| crystal | case | theory | separation between the cobalt atom and each of its 3 nearest nitrogen atoms [angstrom] | Co–N bond-stretching stiffness for each of the 3 N atoms closest to Co [eV/Å²] | separation between the cobalt atom and each of its 3 nearest aluminum atoms [angstrom] | Co–Al bond-stretching stiffness for each of the 3 Al atoms closest to Co [eV/Å²] | Co–N distance (4th to 6th nearest N atoms) [angstrom] | radial spring constant between cobalt and the 4th to 6th closest nitrogen atoms [eV/Å²] |
|---|---|---|---|---|---|---|---|---|
| AlN | Co at an interstitial site (Co(i)), defect charge +1, spin magnetic moment 2 μ_B | HSE06 hybrid DFT | 2.07 | 7.4 | 2.20 | 9.5 | 2.33 | 1.0 |